DFT results

compound & space group & case & functional & vacuum work function [eV] & experiment \\
\hline
C14 Al2Hf & P63/mmc & (11-20)-oriented surface & r2SCAN meta-GGA & 4.31 & - \\
intermetallic Nb6FeRh & Pm-3 & (201)-oriented surface & r2SCAN+rVV10 & 4.16 & - \\
C49 hafnium disilicide & Cmcm & (010)-oriented surface & DFT (PBEsol) & 4.28 & HfSi2 (Cmcm): work function = 4.51 eV (298 K) \\
SrZnBi2 & I4/mmm & (118) surface & DFT (PBEsol) & 3.54 & - \\